Simulation summary

1. SnZnRb<sub>2</sub>Te<sub>4</sub> (I-42m): DFT-PBEsol (remark: doubtful) relative permittivity ε<sub>r</sub> (electronic contribution, averaged over directions) 8.126, isotropically averaged refractive index n(λ → ∞) 2.851
2. BeZn3Te2S2 (C2): DFT (r2SCAN) relative permittivity ε<sub>r</sub> (electronic contribution, averaged over directions) 6.652, isotropically averaged refractive index n(λ → ∞) 2.579
3. Mg<sub>2</sub>SrP<sub>2</sub>O<sub>8</sub> (R-3): DFT (LDA) relative permittivity ε<sub>r</sub> (electronic contribution, averaged over directions) 2.878, isotropically averaged refractive index n(λ → ∞) 1.697, optical anisotropy Δn (n<sub>e</sub> − n<sub>o</sub>) -0.001
4. AgScBaTe<sub>2</sub>Se (Cmcm): DFT-PBEsol (remark: doubtful) relative permittivity ε<sub>r</sub> (electronic contribution, averaged over directions) 10.84, isotropically averaged refractive index n(λ → ∞) 3.293
5. ZnHOF (Cm): DFT-PBEsol relative permittivity ε<sub>r</sub> (electronic contribution, averaged over directions) 2.804, isotropically averaged refractive index n(λ → ∞) 1.674
6. InMg<sub>2</sub>SbN<sub>4</sub> (Pmn2<sub>1</sub>): DFT (r2SCAN) relative permittivity ε<sub>r</sub> (electronic contribution, averaged over directions) 5.463, isotropically averaged refractive index n(λ → ∞) 2.337
7. Cs<sub>2</sub>H<sub>4</sub>AsP (Imm2): r2SCAN+D3(BJ) relative permittivity ε<sub>r</sub> (electronic contribution, averaged over directions) 3.728, isotropically averaged refractive index n(λ → ∞) 1.931
8. MgCa<sub>2</sub>SrO<sub>4</sub> (Cmmm): DFT-PBEsol relative permittivity ε<sub>r</sub> (electronic contribution, averaged over directions) 3.848, isotropically averaged refractive index n(λ → ∞) 1.962